Task: estimate the DFT-r2SCAN result for LiTiF5 (C2/c, #15).
Answer: electron effective mass along c 2.1 m_e

Task: estimate the DFT-r2SCAN result for RbLi2(BH4)3 (P6222).
Answer: electron eff. mass (ab plane) 0.52 m_e and electron effective mass along c 0.61 m_e